Simulation summary

r²SCAN predicts that CaRhZn (Pnma) has a heat of formation of -0.47 eV/atom.

PBEsol predicts that NbRh₅ (Cmmm) has a heat of formation of -0.35 eV/atom.

rMS-RPBEl gives BaO₃Sn₂ (Pca2₁) (remark: doubtful: it includes the strain energy of another functional's geometry) a heat of formation of -1.67 eV/atom.

r²SCAN+SOC gives Cu₂ScY (P4/mmm) (remark: doubtful: it includes the strain energy of another functional's geometry) a heat of formation of -0.26 eV/atom.

LDA predicts that LaMgSn (P4/nmm) (remark: doubtful: it includes the strain energy of another functional's geometry) has a heat of formation of -0.59 eV/atom.

PET-MAD-S 1.6 (machine-learned potential) gives Ta3NbW4 (Pmmm) a heat of formation of -0.07 eV/atom.

HSE06 gives a sheet of CrAlSe3 (Cmc21) (1 layer) (remark: doubtful: it includes the strain energy of another functional's geometry) a heat of formation of -0.94 eV/atom.

SCAN gives O₄Rb₄Rh (C2/m) (remark: doubtful: it includes the strain energy of another functional's geometry) a heat of formation of -1.34 eV/atom.